First-principles data

- Cd9Se3Te5S (#157), middle pair: B1WC computed largest spacing between adjacent energy levels near the Fermi level 1.164 eV, computed energy gap between occupied and unoccupied states 1.164 eV
- BaO8Cl2 (#70), N incorporated on the O sublattice (2-fold site), 1 in 32: HSE06 ΔE_sub 4.7 eV
- Pb4MgSe5(110) (#12), 12.0 Å film: r2SCAN computed direct band gap 1.579 eV
- ordered Cd0.2Zn0.8Te(100) (#82), 19.4 Å film: HSE06 computed bandgap 1.9 eV
- Hf3Al2 (P42/mnm), (100) surface, 3.7 Å film: HISS computed bandgap 0.0 eV
- In3AlGa2As3Sb3 (P31m): GAM bulk elastic modulus 40 GPa
- Hg6CdZnTe8 (#6): N12 (remark: doubtful: it includes the strain energy of another functional's geometry) energy of mixing ΔE_mix (reference states: CdHg3Te4 and ZnHg3Te4, both in space group Pmn21) 1.783 meV atom⁻¹
- AlAg7 (#225), Si incorporated on the Al sublattice, 1 in 4: MACE-MPA-0 (machine-learned potential) ΔE_sub 0.9 eV
- K4As3PH4 (#1): HSE06 (remark: doubtful: it includes the strain energy of another functional's geometry) energy of mixing ΔE_mix (reference states: KPH and KAsH, both in space group P1) 2.754 meV atom⁻¹
- MoSi2-type AlAu2: MS0 computed bandgap 0.0 eV [experimental value: AlAu2 (phase not stated): band gap 0 eV (metallic, no gap)]
- NbTaK2O6 (#44), neutral O monovacancy (site 2 of 3), 30-atom cell, from the pure elements: r2SCAN+D3(BJ) (remark: doubtful: it includes the strain energy of another functional's geometry) defect formation enthalpy ΔH_f 6.3 eV
- Mn3B4 (#71): LDA density of states N(E) averaged over approximately E_F ± 0.2 eV 0.500 states/eV per atom, spin polarization near E_F 9.13 %, largest local spin magnetic moment μ_spin 2.164 Bohr magnetons [experimental value: ordered moment 0.44 μB (orthorhombic, for Mn, 4.2 K, Mn II site)]